Calculated properties

| compound | space group | case | functional | remark | isotropic component of the aluminum-27 hyperfine interaction [MHz] | ²⁷Al dipolar hyperfine coupling b (A_∥ = a_iso + 2b) [MHz] |
|---|---|---|---|---|---|---|
| AlN | - | Si–B defect pair (Si(Al)–B(Al)), charge 0, spin 1/2, about C1 symmetry, nucleus: Al with 4 N at 1.88 to 1.94 Å and 1 B at 2.46 Å, 2.46 Å from the atom with the most spin | DD-PBE0 on HSE06 geometries | the isotropic part lacks core polarization | -10.1 | 6.37 |
| θ-Al2O3 | C2/m, monoclinic | F–F defect pair (F(O)–F(O)), charge -1, spin 1/2, on the O site with 3 Al at a mean 1.83 Å and the O site with 3 Al at a mean 1.79 Å, about C1 symmetry, nucleus: Al with 5 O at 1.88 to 2.04 Å, 2.86 Å from the atom with the most spin | DFT-HSE06 | the isotropic part lacks core polarization | 559 | 20.3 |